Bi4Ti9O18 (P-1), neutral point defect V_O; r²SCAN; total magnetic moment difference (cell with one vacancy minus perfect cell) 0.00 μ_B